Calculated properties

When the etch step *TiCl2 + *O + HF(g) + HF(g) → *TiCl2-F + *O-H + HF(g) (HF splitting its H-F bond over TiCl2 and O, with a second HF as the proton's relay) on chlorine-terminated rutile TiO2 (110) facet with 2.6 bridging and 2.6 singly coordinated Cl per nm² (starting coordination of one Ti at the site: 4 O at 1.83, 1.84, 1.96, 2.01 Å + 2 Cl at 2.47, 2.50 Å, A_cell = 1.15 nm²) is calculated with RPBE//r2SCAN+rVV10 (remark: not checked against measurements; includes the strain of a crowded layer; sensitive to the slab's thickness), the combined adsorption energy of the two reactant molecules before reaction (negative = exothermic) is -0.43 eV.
When the etch step (*N)2(*NH)SiH + HF(g) + H2O(g) → (*N)2SiHF···*NH2 + H2O(g) (HF adding across the Si-N back bond (to *NH), with H2O as the proton's relay) on β-Si3N4(0001) slab capped with 6.0 NH2/nm² and 6.0 NH/nm² (1.50 nm² surface cell) is calculated with HSE06-D3(BJ)//r2SCAN+rVV10 with a CCSD(T) cluster correction (remark: not checked against measurements), the combined adsorption energy E_ads of both molecules in the pre-reaction complex (negative if favourable) is -0.99 eV, the reaction energy from separated reactants to separated products is 0.06 eV, the energy change on forming the adsorbed products from the separated reactants is -0.50 eV and the E_des of the gaseous product is 0.56 eV.
We ran RPBE//r2SCAN+rVV10 on the etch step (*O)2Si(CH3)2 + HF(g) + HF(g) → (*O)SiF(CH3)2 + *OH + HF(g) (HF breaking the Si-O back bond, with a second HF as the proton's relay) on amorphous SiO2 surface bearing 4.1 Si-CH3 groups per square nanometer (site: Si, initial bonds: O 1.64 Å, O 1.65 Å, C 1.84 Å, C 1.85 Å, bond broken: 1.65 Å, cell area: 1.45 nm²) (remark: not checked against measurements; one patch of a glass that a learned potential made; one site of one small amorphous model) and found that its combined adsorption energy E_ads of both molecules in the pre-reaction complex (negative if favourable) is -0.41 eV and its energy of reaction for the most favourable site examined, with reactants and products at infinite separation is -1.55 eV.
We ran RPBE//r2SCAN+rVV10 on the etch step (*Si)(*SiH)2SiF + HF(g) + NH3(g) → (*Si)(*SiH)SiF2 + *SiH2 + NH3(g) (HF breaking the Si-Si chain bond, with NH3 as the proton's relay) on H-terminated Si(110) (one H per surface Si atom) (1.25 nm² surface cell) (remark: not checked against measurements) and found that its combined adsorption energy E_ads of both molecules in the pre-reaction complex (negative if favourable) is -0.52 eV, its reaction energy from separated reactants to separated products is 0.26 eV, its energy change on forming the adsorbed products from the separated reactants is 0.39 eV and its E_des of the gaseous product is -0.14 eV.
When the etch step (*Si)2(*SiH)GeF + HF(g) + H2O(g) → (*Si)(*SiH)GeF2 + *SiH + H2O(g) (HF breaking the Ge-Si back bond, with H2O as the proton's relay) on H-terminated Si0.5Ge0.5(100)-(2×1) surface with one H per dimer atom (bonded neighbors of one Ge in the initial state: F (1.76 Å), Si (2.40 Å), Si (2.41 Å), Si (2.45 Å), lateral cell area 1.22 nm²) is calculated with rev-vdW-DF2//r2SCAN+rVV10 (remark: not checked against measurements; one random arrangement of the alloy), the combined adsorption energy of the two reactant molecules before reaction (negative = exothermic) is -0.96 eV.
We ran HSE06-D3(BJ)//r2SCAN+rVV10 on the etch step *Hf + *OH + HCl(g) + H2O(g) → *Hf-Cl + H2O(g) + H2O(g) (HCl turning OH into H2O, with H2O as the proton's relay) on amorphous HfO2 with 6.7 OH per nm² (1.19 nm² cell) (remark: not checked against measurements; one patch of a glass that a learned potential made) and found that its combined adsorption energy of the two reactant molecules before reaction (negative = exothermic) is -1.17 eV, its reaction energy from the separated reactants to the separated products is -0.70 eV, its energy of reaction at the most favorable site found, from isolated reactants to desorbed products is -0.80 eV, its energy of the adsorbed product state with respect to the separated reactants is -1.86 eV and its total desorption energy of both gaseous products is 1.17 eV.
When the etch step (*Ge)2GeF2 + HF(g) + H2O(g) → (*Ge)GeF3 + *GeH + H2O(g) (HF breaking the Ge-Ge back bond, with H2O as the proton's relay; once the site has reacted with 1 HF) on hydrogen-passivated Ge(100)-2×1 surface with one hydrogen atom on each dimer atom (1.28 nm² surface cell) is calculated with r2SCAN+rVV10 (remark: not checked against measurements), the combined adsorption energy E_ads of both molecules in the pre-reaction complex (negative if favourable) is -1.03 eV, the reaction energy from separated reactants to separated products is -0.13 eV, the energy change on forming the adsorbed products from the separated reactants is -0.50 eV and the E_des of the gaseous product is 0.37 eV.
We ran HSE06-D3(BJ)//r2SCAN+rVV10 on the etch step *Ga + *OH + HF(g) + H2O(g) → *Ga-F + H2O(g) + H2O(g) (HF turning OH into H2O, with H2O as the proton's relay) on slab of GaN(10-10) with one OH adsorbed at each top-layer Ga site and one H at each top-layer N site (0.99 nm² surface cell) (remark: not checked against measurements) and found that its combined adsorption energy E_ads of both molecules in the pre-reaction complex (negative if favourable) is -1.24 eV, its reaction energy from separated reactants to separated products is -0.20 eV, its energy of reaction for the most favourable site examined, with reactants and products at infinite separation is -0.20 eV, its energy change on forming the adsorbed products from the separated reactants is -1.17 eV and its total desorption energy of the two gaseous products is 0.97 eV.